Calculated properties

AuSe (space group Fm-3m) was studied in DFT (PBE) (remark: doubtful: it includes the strain energy of another functional's geometry), where its energy relative to the C2/m (form 1) phase equals 138.1 meV/atom.